First-principles data

compound & space group & case & method & −ΔE_rxn for CH4 uptake [eV per molecule] & gravimetric CH4 uptake in the first step [%] \\
\hline
La12CoNi9Ir2Al12 & #6 & species: CH4 & r2SCAN+rVV10 & 3.41 & 1.0 \\